According to HSE06, an interstitial H atom near the interface of a SiO2 layer on Ge(001) (on the a-SiO2 side, 0.4 Å from interface 2, bonds to O: 1 at charge +1, 1 at charge -1) (remark: one site in one model; includes a wider rearrangement of the stack; its rebonding leaves an atom further out short of a bond; the H stays a proton, with its electrons on the stack's own atoms; its depth differs with its charge; this method missed its lab check) has an ε(+1/-1) − E_VBM, Ge of 0.52 eV, an Ec − E(+1/-1), Ge of 0.15 eV, an E(+1/-1) − EV, with EV of amorphous SiO2 of 4.27 eV and a depth of the (+1/-1) defect level below the conduction band edge of amorphous SiO2 of 3.20 eV.
According to HISS, B on Ge's site with added H near the interface of GeO2 on Ge(001) (3.6 Å into the Ge from interface 1) (remark: one site in one model; the same calculation in HSE06 missed its lab check) has an ε(0/-1) − E_VBM, Ge of 0.67 eV.
At the HSE06 level, a Ge monovacancy near the interface between HfO2 and Ge(001) (in Ge, d = 3.2 Å from interface 1 (top Ge(001) face/HfO2), site CN = 4 (Ge)) (remark: one site in one model; one charge is only metastable; includes a wider rearrangement of the stack; not converged with the cell's size; an unsure charge correction; this method missed its lab check) shows an ε(+1/-1) − E_VBM, Ge of 0.68 eV, an Ec − E(+1/-1), Ge of -0.02 eV, an E(+1/-1) − EV, with EV of amorphous HfO2 of 2.53 eV and a depth of the (+1/-1) defect level below the conduction band edge of amorphous HfO2 of 3.02 eV.
At the HISS level, a near-interface V_Ge at pseudomorphic Ge on the (001) face of Si (5.1 Å into the Ge from interface 1, at a site bonded to 4 Ge) (remark: one site in one model; the same calculation in HSE06 missed its lab check) shows an ε(0/-1) − E_VBM, Ge of 0.22 eV and an ε(-1/-2) − E_VBM, Ge of 0.50 eV.
At the HISS level, an O vacancy with added F near the interface of Al2O3 on Ge(001) (0.4 Å into the amorphous Al2O3 from interface 1, the upper (001) face of Ge against Al2O3) (remark: one site in one model; includes a wider rearrangement of the stack; its depth differs with its charge; the same calculation in HSE06 missed its lab check) shows an ε(+1/-1) − E_VBM, Ge of 0.65 eV.